{"formula": "Rh5NiIn6(001)", "sg": "#10", "case": "slab thickness = 6.8 Å", "xc": "optB88-vdW", "remark": "doubtful: the k-mesh, or the interpolation on it, may be too coarse", "work function [eV]": 4.6}
{"formula": "FeN4(110)", "sg": "#2", "case": "slab thickness = 3.6 Å", "xc": "MVS", "work function [eV]": 4.9}
{"formula": "Ta2Nb5", "case": "(0001) surface slab, around 13 Å thick, {111} surface in the parent cubic setting, substitutional Ti on the outermost Ta sites", "xc": "HISS", "work function [eV]": 3.5}
{"formula": "ZrPo(10-10)", "sg": "#194", "case": "slab thickness = 16.3 Å", "xc": "BLYP", "work function [eV]": 3.1}
{"formula": "La4YSe5(110)", "sg": "#139", "case": "slab thickness = 11.9 Å", "xc": "PBEsol", "work function [eV]": 2.6}
{"formula": "Sc3NiZn2", "sg": "P4/mmm", "case": "(110) surface, 6.8 Å film", "xc": "BEEF-vdW", "work function [eV]": 3.8}
{"formula": "HfTaS2Se2", "sg": "Cm", "case": "sheet, 1 layer", "xc": "OFR2", "remark": "doubtful", "work function [eV]": 4.8}
{"formula": "Ba2Ag", "sg": "I4/mmm", "case": "(110) surface, 11.5 Å film", "xc": "HSEsol+SOC", "work function [eV]": 2.4}
{"formula": "AuAg4(110)", "sg": "#139", "case": "slab thickness = 6.1 Å", "xc": "HSE06", "work function [eV]": 4.3}
{"formula": "Zr3Nb2N5", "sg": "C2/m", "case": "(100) surface, 13.8 Å film", "xc": "BEEF-vdW", "work function [eV]": 4.7}
{"formula": "Ag8Sn3(100)", "sg": "#12", "case": "slab thickness = 13.6 Å", "xc": "r²SCAN", "work function [eV]": 4.2}
{"formula": "Mg2La3In(110)", "sg": "#123", "case": "slab thickness = 13.8 Å", "xc": "HSE06", "work function [eV]": 3.3}
{"formula": "ScHfNi(001)", "sg": "#62", "case": "slab thickness = 15.3 Å", "xc": "mBEEF", "work function [eV]": 3.1}
{"formula": "FeCoPt(11-20)", "sg": "#187", "case": "slab thickness = 6.1 Å", "xc": "AM05", "work function [eV]": 4.8}
{"formula": "Mo6Ag(010)", "sg": "#69", "case": "slab thickness = 10.9 Å", "xc": "r²SCAN", "work function [eV]": 4.5}
{"formula": "Y3PtZn3Si2", "case": "(10-10) surface slab, approximately 12 Å thick, indexed in the unit cell of the ordered structure", "xc": "PBEsol", "work function [eV]": 3.1}
{"formula": "Y6PdBi2(10-10)", "sg": "#189", "case": "slab thickness = 14.5 Å", "xc": "r2SCAN+D3(BJ)-ATM", "work function [eV]": 3.0}
{"formula": "Mg2LaInSi", "sg": "I4mm", "case": "(100) surface, 4.4 Å film", "xc": "PBEsol", "work function [eV]": 3.5}
{"formula": "TiCuGeSi(100)", "sg": "#129", "case": "slab thickness = 3.6 Å", "xc": "r²SCAN", "work function [eV]": 4.1}
{"formula": "Sc2PdSi2", "case": "(100) surface slab, ~13 Å thick, indexed on the ordered crystal's axes, outermost Sc replaced by Mg", "xc": "rev-vdW-DF2", "work function [eV]": 4.2}
{"formula": "FeAl6Ge2(10-10)", "sg": "#189", "case": "slab thickness = 11.7 Å", "xc": "r²SCAN", "work function [eV]": 3.9}
{"formula": "V4InAlC2(11-20)", "sg": "#187", "case": "slab thickness = 4.4 Å", "xc": "r2SCAN+D3(BJ)-ATM", "work function [eV]": 4.2}
{"formula": "PdCuIn4", "sg": "I422", "case": "(100) surface, 9.9 Å film", "xc": "r2SCAN+SOC", "work function [eV]": 3.9}
{"formula": "GaAl2C", "sg": "P63/mmc", "case": "(10-10) surface, 10.6 Å film", "xc": "GAM", "work function [eV]": 3.9}
{"formula": "Sr3Cu2Ga7", "sg": "C2/m", "case": "(100) surface, 9.1 Å film", "xc": "PBEsol", "work function [eV]": 3.2}
{"formula": "RuRhAlSi(110)", "sg": "#216", "case": "slab thickness = 8.3 Å", "xc": "HSE06", "work function [eV]": 4.9}
{"formula": "Nb6Mo5Cu(001)", "sg": "#71", "case": "slab thickness = 20.2 Å", "xc": "r2SCAN+SOC", "work function [eV]": 4.7}
{"formula": "Sr2NbO4", "sg": "I4/mmm", "case": "(100) surface, 8.0 Å film", "xc": "r²SCAN", "work function [eV]": 2.2}
{"formula": "TiZn6(0001)", "sg": "#166", "case": "slab thickness = 20.7 Å", "xc": "r2SCAN+rVV10", "work function [eV]": 4.0}
{"formula": "Zr3Au3Cu2(10-10)", "sg": "#189", "case": "slab thickness = 17.8 Å", "xc": "HSE06", "work function [eV]": 4.3}
{"formula": "Zr2TiS6", "case": "neutral S vacancy (next to 2 Ti and 1 Zr) in a sheet, 27-atom cell", "xc": "PBEsol", "work function [eV]": 5.3}
{"formula": "Ca2Pd2Bi(010)", "sg": "#15", "case": "slab thickness = 11.3 Å", "xc": "MS-PBEl", "work function [eV]": 3.4}